DFT results

Ruddlesden-Popper Ba2SnO4 (I4/mmm) / the study of doping limits (r2SCAN, against HSE06's band edges) / p-type pinning energy relative to the VBM: 0.78 eV / n-type doping limit (E_CBM − E_F): -0.02 eV
AuAlO2 (R-3m) / the study of doping limits (r2SCAN, against HSE06's band edges) / p-type pinning energy relative to the VBM: -1.91 eV / n-type doping limit (E_CBM − E_F): 1.10 eV